HSE06 predicts that a Si dangling bond (backed by three Si, a centre of the Pb family) near the interface of Si(110)/SiO₂ system (d_int = 0.8 Å (in Si, from interface #2)) (remark: one site in one model) has a net spin moment (charge state -1) of 0.00 μB, a length of the Si atom's shortest bond, to Si (charge state -1) of 2.339 Å and an intrinsic atomic orbital (IAO) charge of the Si atom (charge state -1) of -0.33 e.
HSE06 gives V_O + F near the interface of a-HfO₂ on a-In₃GaZn₂O₈ (within non-crystalline HfO₂, 0.0 Å from interface no. 2) (remark: one site in one model) a net spin moment (charge state +1) of 0.00 μB, a length of the F atom's shortest bond, to In (charge state +1) of 2.2 Å and an intrinsic atomic orbital (IAO) charge of the F atom (charge state +1) of -0.53 e.
HSE06 predicts that a near-interface Si dangling bond with three N back-bonds at Si₃N₄ on both polar faces of GaN (Si₃N₄/GaN interface #2 (N-polar, (000-1)), 5.1 Å on the amorphous Si₃N₄ side) (remark: one site in one model) has a net spin moment (charge state -1) of 0.00 μB, a length of the Si atom's shortest bond, to N (charge state -1) of 1.768 Å and an intrinsic atomic orbital (IAO) charge of the Si atom (charge state -1) of 0.68 e.
HSE06 predicts that Si_Hf defect in a free-standing 1T-HfS₂ monolayer (remark: such sites, shapes and spins missed their lab check) has a net spin moment (charge +2) of 0.0 μB, a distance from the Si atom to its nearest neighbour, S (charge +2) of 2.09 Å, a Bader charge of the Si atom (charge +2) of 2.68 e, a net spin moment (charge +1) of 1 μB, a distance from the Si atom to its nearest neighbour, S (charge +1) of 2.13 Å and a Bader charge of the Si atom (charge +1) of 2.66 e.
HSE06 predicts that O₂ at the Se site of a free-standing CdI2-type (1T) SnSe₂ monolayer (remark: such sites, shapes and spins missed their lab check) has a net spin moment (charge +2) of 0.0 μB, a net spin moment (charge +1) of 1 μB and a net spin moment (charge 0) of 0.0 μB.
HSE06-D3(BJ) on r2SCAN+rVV10 geometries predicts that a single hydrogen atom on a perfect, unsupported hexagonal SiO₂ double layer (as landed) has a net spin moment of 1 μB and a calculated gap between the filled and empty levels at Γ (in a periodic sheet of 84 atoms) of 6.43 eV.
HSE06 gives N_2O≡Si dangling bond near the Si(001)/Si₂N₂O interface (within non-crystalline Si₂N₂O, 3.4 Å from interface no. 2) (remark: one site in one model) a net spin moment (charge state +1) of 0.00 μB, a length of the Si atom's shortest bond, to N (charge state +1) of 1.644 Å and an intrinsic atomic orbital (IAO) charge of the Si atom (charge state +1) of 1.61 e.
HSE06 gives an O vacancy near the interface of amorphous HfO2 on amorphous InGaZn4O7 (5.5 Å into the amorphous HfO2 from interface 2, at a site bonded to 4 Hf) (remark: one site in one model) a net spin moment (charge state 0) of 0.00 μB and a shortest distance across the vacancy, Hf-Hf (charge state 0) of 3.20 Å.
HSE06 gives interstitial H near the interface of SiO2 on the polar faces of Al0.25Ga0.75N (4.8 Å into the Al0.25Ga0.75N from interface 2, the N face, (000-1), of Al0.25Ga0.75N against SiO2, bonded to 1 N at charge +1, bonded to 2 Al + 1 Ga at charge -1) (remark: one site in one model) a net spin moment (charge state -1) of 0.00 μB, a length of the H atom's shortest bond, to Al (charge state -1) of 1.731 Å and an intrinsic atomic orbital (IAO) charge of the H atom (charge state -1) of -0.29 e.
HSE06 predicts that an adatom of O on free-standing monolayer GeSe (puckered) (remark: the same atoms are lower as another defect; such sites, shapes and spins missed their lab check) has a net spin moment (charge +2) of 0.0 μB, a distance from the O atom to its nearest neighbour, Ge (charge +2) of 1.75 Å, a height of the O atom above the sheet's outer atomic plane (charge +2) of 0.80 Å, a Bader charge of the O atom (charge +2) of -1.27 e, a net spin moment (charge 0) of 0.0 μB and a distance from the O atom to its nearest neighbour, Ge (charge 0) of 1.75 Å.
HSE06 gives Ga-site Al with added H close to the a-SiO₂/a-InGaZnO₄ interface (within non-crystalline InGaZnO₄, 2.6 Å from interface no. 1) (remark: one site in one model) a net spin moment (charge state +1) of 0.00 μB.
HSE06 predicts that a silicon dangling bond with three silicon back bonds near the interface of HfO₂ on SiO₂/Si(001) (0.6 Å deep in Si, interface 1, top SiO₂/Si(001) interface) (remark: one site in one model) has a net spin moment (charge state +1) of 0.00 μB, a length of the Si atom's shortest bond, to Si (charge state +1) of 2.301 Å and an intrinsic atomic orbital (IAO) charge of the Si atom (charge state +1) of 0.18 e.
HSE06 gives vacant O site near the junction of HfO₂ with the (001) surface of Si (interface 2 (bottom Si(001) face against a-HfO₂), d = 5.2 Å into the HfO₂, site bonded to 3 Hf atoms) (remark: one site in one model; the defect moves or rebonds away from this site) a net spin moment (charge state +2) of 0.00 μB and a shortest distance across the vacancy, Hf-Hf (charge state +2) of 3.03 Å.
HSE06 predicts that complex of one oxygen vacancy and 2 hydrogen atoms near the a-HfO₂/a-InGa₃Zn₂O₈ interface (within non-crystalline HfO₂, 5.8 Å from interface no. 1) (remark: one site in one model) has a net spin moment (charge state +2) of 0.00 μB.
HSE06 gives C interstitial within a freestanding 2H-MoS₂ monolayer (remark: the same atoms are lower as another defect; such sites, shapes and spins missed their lab check) a net spin moment (charge +2) of 0.0 μB, a distance from the C atom to its nearest neighbour, S (charge +2) of 1.59 Å, a Bader charge of the C atom (charge +2) of -1.16 e, a net spin moment (charge +1) of 1 μB, a distance from the C atom to its nearest neighbour, S (charge +1) of 1.73 Å and a Bader charge of the C atom (charge +1) of -0.77 e.
HSE06 gives vacant O site near the junction of Al₂O₃ with the (001) surface of Si (6.7 Å inside amorphous Al₂O₃ from interface 1 between Al₂O₃ and the upper (001) surface of Si, 3-fold Al-coordinated site) (remark: one site in one model) a net spin moment (charge state +1) of 1 μB, a shortest distance across the vacancy, Al-Al (charge state +1) of 2.79 Å and a largest Hirshfeld spin of one atom, on Al (charge state +1) of 0.33 μB.